DFT results

1. Nb-Mo-Ag-Cu compound Nb$_{2}$Mo$_{2}$AgCu$_{3}$ (No. 99), biaxial ε$_{∥}$ = +0.8%, (001) plane: GGA-PBEsol density of states within about 0.2 eV of the Fermi level 0.769 states/eV per atom, energy relative to the unstrained cell 1.656 meV/atom, mean in-plane stress, positive in tension 2.505 GPa